Simulation summary

NpRh₂Rb₂S₆ (#12), neptunium-237 Mössbauer spectra by r2SCAN meta-GGA → isomer shift against NpAl2 (Np) -5 mm/s
NpAg₂Br₆ (#162), neptunium-237 Mössbauer spectra by r²SCAN+rVV10 → isomer shift against NpAl2 (Np) -1 mm/s
NpK₃Sb₃Se₈ (#166), neptunium-237 Mössbauer spectra by r²SCAN+rVV10 → isomer shift against NpAl2 (Np) -2 mm/s
NpNa₃Sb₂Te₆ (#12), neptunium-237 Mössbauer spectra by r²SCAN+rVV10 → isomer shift against NpAl2 (Np) 22 mm/s